Calculated properties

Th5FePd14 [No. 12] / r2SCAN / average volume per atom 18.4 Å^3/atom
SrAgAl [No. 51] / r2SCAN / average volume per atom 25.3 Å^3/atom
YMgFeCo3 [No. 160] / r2SCAN / average volume per atom 14.7 Å^3/atom
Ni2Co2SeS7 [No. 6] / r2SCAN / average volume per atom 15.4 Å^3/atom
Tl2RaGeTe4 [No. 114] / r2SCAN / average volume per atom 36.8 Å^3/atom
TaNF2 [No. 14] / r2SCAN+rVV10 / average volume per atom 11.8 Å^3/atom
GaAlTeSe2 [No. 9] / r2SCAN+rVV10 / average volume per atom 26.7 Å^3/atom
ZnTaN2 [No. 227] / r2SCAN / average volume per atom 10.5 Å^3/atom
Zn2GaO3(NO3) [No. 36] / r2SCAN+rVV10 / average volume per atom 11.6 Å^3/atom
NbV5Zn2 [No. 115] / r2SCAN / average volume per atom 14.3 Å^3/atom
Cu3NiO6 [No. 12] / r2SCAN+U / average volume per atom 10.6 Å^3/atom
VNiSb [No. 216] / r2SCAN / average volume per atom 16.8 Å^3/atom